At the r²SCAN level, MgV2Pt9 (space group P4/mmm) shows a max. atomic-sphere spin moment m_s of 1.40 Bohr magnetons.
According to r²SCAN, NbPdAu (space group Pnma) has a C11 of 298 GPa, a C12 of 189 GPa, a C13 of 107 GPa, a C22 of 282 GPa, a C23 of 163 GPa and a C33 of 354 GPa.
At the r2SCAN+rVV10 level, Na2NdYSe4 (space group P2/m) shows a b-axis electron effective mass of 0.46 mₑ, an electron effective mass along a direction 3° from [100] of 0.50 mₑ and an electron effective mass at 3° from c* of 0.70 mₑ.
According to r²SCAN, Rh2PtGe4 (space group C2/m) has an average interband ε₂ between 800 and 2500 nm of 25.
At the r²SCAN level, CsNO2 (space group P3_121) shows a rate of change of the band gap with pressure of -40.5 meV/GPa, a calculated dE_g/d ln V of 0.75 eV, a calculated a_V (lowest direct gap) of 0.45 eV and a bulk modulus of 18.5 GPa.
According to r²SCAN, Sr4Ga2Si5 (space group P2/m) has a ΔE_f of -0.40 eV per atom.
According to r2SCAN+rVV10, LiTlNpCl6 (space group P-31c) has a local magnetic moment on Np of 2.86 Bohr magnetons.
According to r²SCAN, CaSi3 (space group I4/mmm) has a DOS(E_F) of 0.28 per eV per atom.